First-principles data

Task: estimate the r2SCAN result for Zn at the Σ5 (310)[001] symmetric tilt boundary in body-centred cubic Mo (solute in place of Mo, solute density per area 3.19 nm⁻²).
Answer: shortest Zn-Mo contact 2.54 angstrom, net Bader charge of the Zn solute atom -0.32 e and extra boundary-normal displacement of the grains compared with the clean boundary (positive = expansion) -0.07 angstrom